Formula  Symmetry  Case  Method  Remark  Result
SnF2Br2  Cmmm  +1.2% biaxial strain in the (010) plane  r2SCAN+D3(BJ)  -  elastic strain energy 3.015 meV/atom; mean in-plane normal stress in the tension-positive convention 1.414 GPa
α-hafnium metal  -  -  r²SCAN  -  DOS near E<sub>F</sub> (about ±0.2 eV) 0.667 states/eV per atom; avg. Fermi velocity v<sub>F</sub> 4.552 10⁵ m/s
iron(II) chloride  -  freestanding sheet, using the MgCl<sub>2</sub> cell parameters  GGA-PBE  -  calculated bandgap energy 0.0 eV
PtAu  R-3m, rhombohedral  biaxially strained by +0.8% in the (0001) plane  PET-OMAD-S (machine-learned potential)  -  mean atomic volume 16 Å3/atom
VMnAl2B2  Amm2  -  PET-OMat-S (machine-learned potential)  without LO-TO splitting  highest phonon wavenumber at q = 0 (without LO–TO splitting) 891 1/cm
In2NAs  R3m  -1% biaxial strain in the (0001) plane  PET-OMat-S (machine-learned potential)  -  elastic strain energy 1.527 meV/atom; mean in-plane normal stress in the tension-positive convention -1.123 GPa
Ti<sub>5</sub>Nb  Pmm2, orthorhombic  biaxially strained by -3% in the (001) plane  GGA-PBE  -  DOS near E<sub>F</sub> (about ±0.2 eV) 1.159 states/eV per atom; elastic strain energy 22.45 meV/atom; mean in-plane normal stress in the tension-positive convention -7.175 GPa
HfGe<sub>4</sub>SiN<sub>8</sub>  R3m, rhombohedral  biaxially strained by +1.6% in the (10-10) plane  PBE+rVV10L  -  mean atomic volume 11 Å3/atom
Pb3Sn  C2/m  -  GGA-PBEsol  -  mean atomic volume 29 Å3/atom
CsKMgTe2  P-4m2  -  PBEsol+SOC  -  m<sub>h</sub>* (harmonic average over directions) 0.993 m_e
HfSnS<sub>2</sub>Se<sub>2</sub>  -  freestanding sheet, under an in-plane biaxial strain of +1.5%  GGA-PBE  -  work function 6.0 eV
Sn<sub>2</sub>Pb<sub>5</sub>Si  P3m1, trigonal  -  PET-OMat-S (machine-learned potential)  -  min. optical phonon freq. at Γ (imag. as negative) 12.09 1/cm